{"compound": "4H-silicon carbide", "space_group": "P6_3mc, No. 186", "system": "substitutional arsenic on the silicon site neighboring substitutional magnesium on the silicon site (AsSi–MgSi), 4H polytype, charge 0, spin 1/2, on the quasi-cubic site of Si and the quasi-cubic site of Si, about C1 symmetry, nucleus: Si with 4 C at 1.87 to 1.89 Å, 1.87 Å from the atom with the most spin", "method": "HSE06", "remark": "the isotropic part lacks core polarization", "principal ²⁹Si hyperfine value (smallest in size) [MHz]": 27.6, "principal ²⁹Si hyperfine value (middle in size) [MHz]": 28.5, "principal ²⁹Si hyperfine value (largest in size) [MHz]": 29.5}